MgB2GeO6 (space group R-3, No. 148), +3% isotropic strain within the (11-20) plane | DFT (PBEsol) | ε_s: 10
Ba3SrAu2O4Br2 (space group Cm) | DFT (PBEsol) | B_0: 47 GPa
In2SrP2 (space group R-3m, No. 166) | DFT (PBEsol) | B_0: 56 GPa
CaAgAl4 (space group F-43m) | mBEEF | V/N: 20 Å³ per atom